Calculated properties

| Formula | Space group | System | Method | Remark | Result |
|---|---|---|---|---|---|
| YV2Al4(101) | I4/mmm | 4.1-Å-thick slab | DFT (PBEsol) | - | WF 4.59 eV |
| YCoSb2 | P4/nmm | neutral Co vacancy, 32-atom cell | DFT (PBEsol) | - | mean outward NN displacement Δr around the defect -0.149 Å; largest displacement magnitude among host-lattice atoms 0.161 Å |
| Mg3Ir2CuIn3 | P-62m | Cd substituting for Mg, 1 in 9 | DFT (PBEsol) | - | energy of substitution 0.68 eV |
| CrSi | P4/nmm | neutral Cr-on-Si antisite, 32-atom cell, Cr-rich | PET-OMat-S (machine-learned potential) | - | energy of formation 0.90 eV |
| Ag3Al | C2/c | Vac(Ag)^× (next to 8 Ag and 4 Al), silver-rich, 32 atoms/cell | PET-OMAD-S (machine-learned potential) | - | energy of formation 0.92 eV |
| ScInCr2O8 | P-3m1 | - | SCAN | - | E_onset (α = 10 μm⁻¹) 2.681 eV; reflectance at 589 nm 18.80 %; index of refraction at 589 nm 2.531; optical extinction coefficient at a wavelength of 589 nm 0.000; index of refraction at 193 nm 2.280; optical extinction coefficient at a wavelength of 193 nm 1.121 |
| Y3RuGa3Ge2 | P31m | neutral Y vacancy, 27-atom cell, from the pure elements | DFT (r2SCAN) | - | energy of formation 3.74 eV |
| TaNbNi | Fddd | - | MACE-MPA-0 (machine-learned potential) | - | formation energy per atom -0.19 eV atom⁻¹ |
| Fe9PtPdNi | Pm | Vac(Fe)^× (next to 8 Fe, 2 Ni, 1 Pd and 1 Pt), 24-atom supercell, elemental reference states | DFT (PBEsol) | - | energy of formation 1.80 eV |
| HfTiN | C2/m | - | hybrid DFT (HSE06) | - | electronic density of states near the Fermi level (within about 0.2 eV) 0.533 states/eV per atom |
| Sc2C3N6 | C2/m | O(i)^×, 33-atom supercell, elemental reference states | DFT (r2SCAN) | - | energy of formation 0.63 eV |
| Bi2InSb3Te9 | P3m1 | Pb substituting for Bi (site 1 of 2), 1 in 6 | r2SCAN+D3(BJ) | - | theoretical highest occupied to lowest unoccupied eigenvalue gap 0.000 eV |
| Hf4Zr3N7 | C2/m | neutral Hf vacancy (site 2 of 2), 42-atom cell | N12 | - | electronic density of states near the Fermi level (within about 0.4 eV) 0.287 states/eV per atom |
| Zr2AgSe4 | I41/amd | Au(Ag), 1 out of 4 | DFT (PBEsol) | - | electronic density of states near the Fermi level (within about 0.4 eV) 0.430 states/eV per atom |
| ZrAl2Si(100) | I4/mmm | 7.7-Å-thick slab | MS-PBEl | - | electronic density of states near the Fermi level (within about 0.2 eV) 0.408 states/eV per atom |
| PtMn | P4/mmm | Mg(Mn), 1 out of 16 | DFT (PBEsol) | - | electronic density of states near the Fermi level (within about 0.4 eV) 0.614 states/eV per atom; spin polarisation of the electronic states near the Fermi level 6.25 %; net magnetic moment of the simulation cell (spin only) 4.035 Bohr magnetons; maximum site-projected spin moment 3.568 Bohr magnetons |
| Y8GeP3Te4 | R-3m | Vac(Y)^× (next to 1 Ge, 2 P and 3 Te), 32-atom supercell | DFT (r2SCAN) | - | electronic density of states near the Fermi level (within about 0.4 eV) 0.256 states/eV per atom |
| CaLaY2C8 | Imma | - | v2-sregTM | - | theoretical band gap 0.00 eV |
| Cs2SrMnBr6(10-10) | P-3m1 | 13.3-Å-thick slab | HISS | - | maximum site-projected spin moment 4.705 Bohr magnetons |
| SrInAlGe2 | P3m1 | - | DFT-LDA | - | electronic density of states near the Fermi level (within about 0.4 eV) 0.153 states/eV per atom |
| SnZnS2 | Cm | - | r2SCAN+D3(BJ)-ATM+SOC | - | conduction-band effective mass 0.32 mₑ |
| YAgAl | P31m | Al(i)^×, 54-atom supercell | MVS | - | electronic density of states near the Fermi level (within about 0.4 eV) 0.477 states/eV per atom |
| BaAu2Sn | R-3m | - | hybrid DFT (HSE06) | - | electronic density of states near the Fermi level (within about 0.2 eV) 0.307 states/eV per atom; average Fermi velocity 8.979 10⁵ m/s |
| YbAl2Ge2(0001) | P-3m1 | 6.7-Å-thick slab | MGGAC | 4f levels left out | IP 4.81 eV |
| Ag2Zn2TeO6(010) | C2/m | 9.2-Å-thick slab | MACE-MPA-0 (machine-learned potential) | - | surface energy 0.49 J m-2 |
| ordered PtSe0.25S0.75 | Pm-3m | - | DFT (PBEsol) | - | bulk modulus K 171 GPa |
| GaTe | R-3m | - | HSE06+D3(BJ) | - | Poisson's ratio (Voigt–Reuss–Hill average) 0.225 |
| Rh8Sn(110) | I4/mmm | 11.5-Å-thick slab | r2SCAN+SOC | - | electronic density of states near the Fermi level (within about 0.2 eV) 1.451 states/eV per atom |
| Hf3Zr3CN3 | Cm | Vac(N)^× (site 1 of 3), 30-atom supercell, elemental reference states | hybrid DFT (HSE06) | doubtful: it includes the strain energy of another functional's geometry | energy of formation 3.60 eV |
| cubic RbNiF3 | Pm-3m | Fe(Ni), 1 out of 6 | SOGGA11-X | doubtful | theoretical widest gap in the density of states around EF 4.973 eV |
| D019 WIr3 | P63/mmc | Ni substituting for Ir, 1 in 18 | PET-OMat-S (machine-learned potential) | - | energy of substitution 0.47 eV |
| ordered Rb0.5K0.5AgTe(11-20) | P-3m1 | 7.1-Å-thick slab | MACE-MPA-0 (machine-learned potential) | - | surface energy 0.29 J m-2 |